Calculated properties

RPBE//rev-vdW-DF2 gives Mo(CH2CHCH2)Cp(CO)2 adsorbed on Mo(321) (remark: the same calculation in rev-vdW-DF2 missed its lab check on binding energies; some starts fell apart, so it may be short-lived) a harmonic free energy of adsorption at 10 Pa (200 °C) of -0.97 eV, a harmonic free energy of adsorption at 10 Pa (300 °C) of -0.62 eV and a harmonic free energy of adsorption at 10 Pa (400 °C) of -0.28 eV.
optB88-vdW//rev-vdW-DF2 predicts that HCOOH_ads on iridium (211) (remark: the same calculation in rev-vdW-DF2 missed its lab check on binding energies) has a harmonic free energy of adsorption at 10 Pa (200 °C) of 0.09 eV, a harmonic free energy of adsorption at 10 Pa (300 °C) of 0.33 eV and a harmonic free energy of adsorption at 10 Pa (400 °C) of 0.58 eV.
r2SCAN+rVV10//rev-vdW-DF2 gives surface-bound CH₃I on (101̄1)-oriented hexagonal MoSi₂ with silicon termination (remark: the same calculation in rev-vdW-DF2 missed its lab check on binding energies) a harmonic free energy of adsorption at 10 Pa (200 °C) of 0.57 eV, a harmonic free energy of adsorption at 10 Pa (300 °C) of 0.79 eV and a harmonic free energy of adsorption at 10 Pa (400 °C) of 1.00 eV.
RPBE//rev-vdW-DF2 predicts that AlH₃_ads on ruthenium (0001) (remark: the same calculation in rev-vdW-DF2 missed its lab check on binding energies) has a harmonic free energy of adsorption at 10 Pa (200 °C) of -1.87 eV, a harmonic free energy of adsorption at 10 Pa (300 °C) of -1.64 eV and a harmonic free energy of adsorption at 10 Pa (400 °C) of -1.40 eV.